Computed values

ordered KTa0.5Nb0.5O3 in P4/mmm, No. 123, neutral oxygen monovacancy (V_{O}) (next to 2 Ta), 30 atoms per supercell, pure elements as reference by MACE-MPA-0 (machine-learned potential) => formation energy 5.1 eV
Ga4Al2As5P in P1, No. 1 by MACE-MPA-0 (machine-learned potential) => bulk modulus 76 GPa
LiNbO3-type MnSnO3 by rigid-ion Morse (force field) (remark: not the ground state) => shear modulus (Hill average) 90.33 GPa, Young's modulus (Hill average) 229.5 GPa, elastic constant C11 285.7 GPa, elastic constant C12 104.6 GPa, elastic constant C13 114.8 GPa, elastic constant C33 258.6 GPa
KMgZn3AsO3 in Amm2, No. 38 by WC => formation energy -1.2 eV per atom
TiNbCu2 in P2/m, No. 10, (100)-oriented surface, film 9.6 angstroms in thickness by PBEsol => work function 3.9 eV
ordered AlTe0.5Se0.5, 2D sheet by PBEsol (remark: doubtful) => ionization potential 5.2 eV
NiSi2P3, slab model of the (010) surface, approximately 11 Å thick, indexed in the ordered unit cell, with As on the outermost P sites by PBEsol => mean distance to the nearest neighbour 2.272 Å, height between the outermost atoms 10.36 Å, distance from a replaced site to the nearest atom of the rest of the film 2.329 Å
ordered In0.2Ga0.8Sb in R3m, No. 160, (11-20)-oriented surface, film 4.4 angstroms in thickness by PBEsol => ionization potential 4.8 eV